Calculated properties

Cu3Zn2 [R-3m]
functional: DFT-r2SCAN
mean Bader charge (Cu): -0.07 e
mean Bader charge (Zn): 0.11 e

Co3Si [P63/mmc]
functional: DFT-r2SCAN
site moments (Co): 1.43 μB
site moments (Si): -0.08 μB

LiMnGeO4 [Imma]
functional: r²SCAN+U shifted to the HSE06 gap
refractive index at long wavelengths: 1.94
electronic permittivity: 3.77
refractive index at 589 nm: 2.00
birefringence at long wavelengths: 0.161
birefringence at 589 nm: 0.171
Abbe number: 17

NiVSe2 [P21/m]
functional: DFT-r2SCAN
states at the Fermi level per eV per atom of its element (Ni 3d): 1.08
states at the Fermi level per eV per atom of its element (V 3d): 0.93
states at the Fermi level per eV per atom of its element (Se 4p): 0.16

NaTi2I6 [C2]
functional: DFT-HSE06
sizes of the largest moments within atomic spheres (Ti): 1.65 μB

KHSeO3 [P-1]
functional: r²SCAN shifted to the HSE06 gap
refractive index at 589 nm (at 16° from c): 1.66
refractive index at 589 nm (at 45° from a): 1.75
refractive index at 589 nm (at 28° from b): 1.79

Ir5B4 [P63/mmc]
functional: DFT-r2SCAN
colour CIELAB (L*): 74
colour CIELAB (a*): 3
colour CIELAB (b*): -2
colour CIELAB (C*): 4

ScZr2Ru [Imm2]
functional: DFT-r2SCAN
absorption of a small sphere in water (400 to 700 nm): 13 μm²/μm³
absorption of a small sphere in water (700 to 1350 nm): 4.7 μm²/μm³

SrLa2PtO6 [P21/c]
functional: DFT-r2SCAN
quadrupole coupling size (La): 77.2 MHz
highest NQR line (La): 16.1 MHz

CaYPd4In2 [P-6m2]
functional: DFT-r2SCAN
reflectance (450 nm): 43 %
reflectance (550 nm): 45 %
reflectance (633 nm): 60 %
reflectance (650 nm): 64 %

C21H17NO [Pc]
functional: r²SCAN+rVV10
nearest neighbours (C–H): 1.08 Å
nearest neighbours (C–O): 1.24 Å
nearest neighbours (C–N): 1.35 Å
nearest neighbours (C–C): 1.39 Å

Cs2KIn3F12 [R-3m]
functional: DFT-r2SCAN
mean electron effective mass: 0.61 electron masses

Cs2TmLuO4 [P-3m1]
functional: DFT-r2SCAN
remark: 4f levels left out
computed least direct gap: 3.43 eV

PbVOBr4 [C2]
functional: DFT-HSE06
computed band gap: 2.67 eV

Mo2Cr4Ge3C3 [C2/c]
functional: DFT-r2SCAN
electrons per atom (filled shells, Mo 4d): 5.2
band centre from the Fermi level (filled shells, Mo 4d): -3.70 eV
electrons per atom (filled shells, Cr 3d): 5.0
band centre from the Fermi level (filled shells, Cr 3d): -2.54 eV
electrons per atom (filled shells, Ge 4s): 1.4
band centre from the Fermi level (filled shells, Ge 4s): -9.08 eV

Li5Si2As4 [C2/m]
functional: DFT-r2SCAN
absorption of a small sphere in water (400 to 700 nm): 3.9 μm²/μm³
absorption of a small sphere in water (700 to 1350 nm): 8.7 μm²/μm³

BaThAs2 [R-3m]
functional: r²SCAN+rVV10
field gradient Vzz (Ba): -5.72 ×10²¹ V/m²
field gradient's asymmetry (Ba): 0.00
quadrupole coupling size (Ba): 32.7 MHz
highest NQR line (Ba): 16.3 MHz
field gradient Vzz (Th): 7.05 ×10²¹ V/m²
field gradient's asymmetry (Th): 0.00

BaAuP [Cmcm]
functional: r²SCAN+rVV10
permittivity at 633 nm (ε1): 12
permittivity at 633 nm (ε2): 8.3

Rb6Si2O7 [P21/c]
functional: r²SCAN+SOC
r2SCAN gap with the coupling: 3.89 eV

Ti4Zn3 [P6/mmm]
functional: DFT-r2SCAN
plasma frequency: 4.27 eV
rms Fermi velocity: 3.56 ×10⁵ m/s
resistivity times mean free path: 10.4 ×10⁻¹⁶ Ω m²
lowest plasma frequency: 3.86 eV
highest plasma frequency: 4.98 eV
resistivity times mean free path along best axis: 7.26 ×10⁻¹⁶ Ω m²

CaAg2HgBr6 [R3]
functional: r²SCAN+SOC
valence spin splitting: 0.00 meV
valence spin splitting coefficient α: 0.10 eV Å
conduction spin splitting: 0.00 meV

BaAmVO4 [I4mm]
functional: r²SCAN+U
net magnetic moment: 1.14 μB per atom

CsLi(NH2)2 [P6222]
functional: DFT-r2SCAN
bulk over shear modulus: 2.16
longitudinal sound speed: 3.33 km/s
transverse sound speed: 1.78 km/s
mean sound speed: 1.99 km/s
Debye temperature: 259 K
minimum lattice thermal conductivity: 0.73 W/(m K)

ZnGe2F6 [C2/c]
functional: DFT-HSE06
computed band gap: 5.50 eV

NaMnSn2Cl8 [P2/m]
functional: r²SCAN+U+rVV10
states at the Fermi level per eV per atom of its element (Mn 3d): 0.094
states at the Fermi level per eV per atom of its element (Sn 5s): 0.59
states at the Fermi level per eV per atom of its element (Sn 5p): 0.011
states at the Fermi level per eV per atom of its element (Cl 3p): 0.25

La2Ag2GeSi [P-6m2]
functional: DFT-r2SCAN
formation energy: -0.67 eV per atom

Co2IrSi [F-43m]
functional: DFT-r2SCAN
net magnetic moment: 0.81 μB per atom

BaTiSeS2 [C2221]
functional: DFT-r2SCAN
electrons per atom (filled shells, Ba 5p): 6.0
band centre from the Fermi level (filled shells, Ba 5p): -13.11 eV
electrons per atom (filled shells, Ti 3d): 2.7
electrons per atom (filled shells, Se 4p): 4.9
band centre from the Fermi level (filled shells, Se 4p): -2.31 eV
electrons per atom (filled shells, S 3p): 4.8

Ba3WN3 [P63/m]
functional: r²SCAN+rVV10
shear modulus: 25.5 GPa
Young's modulus: 65.1 GPa
Poisson ratio: 0.28
density: 6.28 g/cm³
hydrostatic bulk modulus: 47.7 GPa
universal anisotropy index: 0.11

Ca2CuGa3 [Pmm2]
functional: DFT-r2SCAN
field gradient Vzz (Cu): 6.70 ×10²¹ V/m²
field gradient's asymmetry (Cu): 0.42
quadrupole coupling size (Cu): 35.6 MHz
highest NQR line (Cu): 18.3 MHz

RbY(TeO3)2 [Pnma]
functional: DFT-r2SCAN
formation energy: -2.04 eV per atom

U6Mn [I4/mcm]
functional: DFT-r2SCAN
plasma frequency: 2.41 eV
rms Fermi velocity: 1.52 ×10⁵ m/s
resistivity times mean free path: 14.6 ×10⁻¹⁶ Ω m²
lowest plasma frequency: 2.14 eV
highest plasma frequency: 2.86 eV
resistivity times mean free path along best axis: 11.1 ×10⁻¹⁶ Ω m²